Computed values

compound  space group  case  functional  remark  surface energy [J/m²]
(110)-oriented AlY$_2$Zn surface  Fm-3m, cubic  slab thickness = 5.0 Å  r2SCAN+D3(BJ)-ATM+SOC  -  1.32
HfPd2Ag  P4/mmm  (110) surface, 7.2 Å film  HSE12s  doubtful: it includes the strain energy of another functional's geometry  1.43